PBEsol predicts that MgAl₂B₆ (No. 191) has an electrical resistivity at 300 K of 3 μΩ-cm.

r2SCAN+rVV10 gives HfZrS4 (P-3m1) (1 + 1 superlattice) a volume per atom of 23 A^3/atom.

PBEsol predicts that Ta₄NiCo (No. 97) (+1.5% uniaxial strain parallel to [001]) has a density of states within about 0.2 eV of the Fermi energy of 0.947 states/eV per atom, a strain-induced change in total energy of 3.461 meV atom⁻¹ and a uniaxial stress σ (positive in tension) of 4.815 GPa.

rVV10 predicts that Sn2O3 (C2/m) (+1% biaxial strain in the (001) plane) has a calculated electronic band gap of 0.9 eV.

HSE06 gives Hf₃C₂N (No. 164) an incompressibility of 258 GPa.

r2SCAN+D3(BJ) predicts that HfZrTiTeS₅ (No. 1) has a length of lattice vector a of 6.276 Å, a b lattice parameter of 6.279 Å, a length of lattice vector c of 7.094 Å, a volumetric mass density of 4.796 g/cm^3 and a ⟨dNN⟩ of 2.502 Å.

HSE12 predicts that GaAl2As3 (I-4m2) has a calculated direct band gap of 2.391 eV.

OFR2 predicts that Ca₃NiAl₃Si₂ (No. 189) (remark: doubtful) has a density of states within about 0.2 eV of the Fermi energy of 0.454 states/eV per atom.

r2SCAN predicts that HfTa₂W₃ (No. 35) has a calculated electronic band gap of 0.0 eV.

HSE06 gives BeMgSn₂P₄ (No. 121) (same cell size and shape as BeMgSn₂As₄) a calculated electronic band gap of 1.2 eV.

PBEsol gives SnGeSiO₆ (No. 149) (remark: without LO-TO splitting) a top zone-centre optical mode of 752 cm⁻¹.

MS-B86bl gives Sr₂GeO₄ (No. 11) a formation energy of -2.4 eV/atom.

vdW-DF2 gives HfW₂C₃ (No. 164) (same cell size and shape as HfNb₂C₃) a density of states within about 0.2 eV of the Fermi energy of 0.502 states/eV per atom.

HSEsol+SOC gives ZrPtS₃Te (No. 156) ((0001) in-plane biaxial strain of +1%) a calculated direct band gap of 0.977 eV.

PBEsol gives MgMoF6 (R-3) a length of lattice vector a of 5.551 Å, a length of lattice vector c of 13.62 Å, a volumetric mass density of 3.210 g/cm^3 and a ⟨dNN⟩ of 1.954 Å.

PBEsol gives AuB₃ (No. 187) (same cell size and shape as IrB₃) a density of states within about 0.2 eV of the Fermi energy of 0.057 states/eV per atom, an unscreened plasma energy averaged over polarisation directions of 4.284 eV, a Drude plasma frequency for light polarized in the basal plane of 4.071 eV, a c-axis unscreened plasma energy of 4.680 eV, a ρ0λ averaged over transport directions of 27.77 10⁻¹⁶ Ω m² and an in-plane ρ0 × λ (⊥ c) of 30.77 10⁻¹⁶ Ω m².

PBEsol gives In₄N₃Sb (No. 6) a volume per atom of 19 A^3/atom.

HSE06 gives YScC (No. 10) (remark: without LO-TO splitting) a top zone-centre optical mode of 553 cm⁻¹.

r2SCAN gives LiAg₂Al (No. 225) (same cell size and shape as YAg₂Al) a density of states within about 0.2 eV of the Fermi energy of 0.310 states/eV per atom, a mean Fermi speed of 11.51 10⁵ m/s, an unscreened plasma energy averaged over polarisation directions of 7.545 eV and a ρ0λ averaged over transport directions of 10.28 10⁻¹⁶ Ω m².

HISS predicts that CuPt (No. 123) has a density of states within about 0.2 eV of the Fermi energy of 0.367 states/eV per atom and a mean Fermi speed of 8.685 10⁵ m/s.

PET-OMAD-S+D3(BJ) (machine-learned potential) gives TiPt2S3Se3 (Cm) (-2.25% biaxial strain in the (001) plane) a lowest optical phonon frequency at Γ (imaginary shown as negative) of 73.14 cm⁻¹.

PBEsol gives Hf₂SiGeO₈ (No. 119) a volume per atom of 11 A^3/atom.

r2SCAN gives In₂Ga₂NSb₃ (No. 8) (at 3 gigapascals) a density of states within about 0.2 eV of the Fermi energy of 0.084 states/eV per atom.

HSEsol predicts that PbGeSi₃ (No. 160) has a calculated electronic band gap of 0.0 eV.